| Compound | Space group | Case | Method | Remark | Result |
|---|---|---|---|---|---|
| LiLuSTe | P3m1 | (11-20) face, film thickness 6.1 Å | r2SCAN | - | electron affinity 3.09 eV |
| ordered AlP₀.₆Sb₀.₄ | Imm2 | - | LDA | doubtful | electron effective mass 0.34 m_e |